First-principles data

Formula; Space group; Functional; Result; expt.
monoclinic Mg3Co2O6 (magnesium cobalt oxide); C2/m; r²SCAN+U; density 4.73 g/cm³; -
monoclinic Ga9Ge2SiBiAs5; Cm; r2SCAN; "density 5.42 g/cm³; energy above competing phases 92 meV/atom; cohesive energy 3.20 eV/atom; states at Fermi level 0.17 per eV per atom"; -
rhombohedral AcCu7In6O14 (actinium copper indium oxide); R-3; r²SCANh; "density 6.56 g/cm³; energy above competing phases 52 meV/atom"; -
ZrSi2-type titanium digermanide; -; LDA; "density 7.01 g/cm³; energy above competing phases 9 meV/atom; states at Fermi level 0.28 per eV per atom"; TiGe2 (TiSi2 type, Fddd): density 6.69 g/cm³ (X-ray)